r2SCAN meta-GGA run on monoclinic hafnium oxide, C incorporated on the O sublattice, lowest formation energy configuration for each q (remark: not checked against measurements) finished: relaxation volume (charge +3, Fermi level at the valence band top) = -2.0 Å³, relaxation volume (charge +3, Fermi level at the conduction band bottom) = 0.6 Å³
HSE06-D3(BJ)//r2SCAN+rVV10 run on biaxially strained (+3.0%) clean Si(001)-(2×1), reaction SiH2Cl2(g) → SiH2Cl* + Cl* (dissociative adsorption; the two halves go to facing atoms of two dimer rows) at whichever two nearby dimer atoms give the lowest path (bare Si and bare Si), periodic surface cell, 2.51 nm² (remark: r2SCAN+rVV10 missed its lab check on barriers; a bare dimer is flat rather than buckled in some state; a barrierless path may exist; its electronic state is in doubt; on this stretched face a flat dimer may be lower; the surface has already gained unpaired spins) finished: activation barrier (from the adsorbed state) = 0.04 eV, overall barrier (largest rise from any state to a later one) = 0.04 eV